Calculated properties

aluminum nitride (AlN), yttrium at the aluminum position adjacent to calcium at the aluminum position, charge +1, spin 1, about Cs symmetry, nucleus: N with 4 Al at 1.85 to 1.90 Å, 2.79 Å from the atom with the most spin, mean of 2 alike | HSE06 hybrid DFT | ¹⁴N isotropic hyperfine coupling constant: 1.97 MHz | nitrogen-14 anisotropic hyperfine parameter (A∥ − a)/2: 1.80 MHz | Voronoi atomic spin population ρ: 0.062 electrons | atomic s spin population ρ_s (PAW sphere): 0.002 electrons | p contribution to the site's PAW-sphere spin magnetisation: 0.047 electrons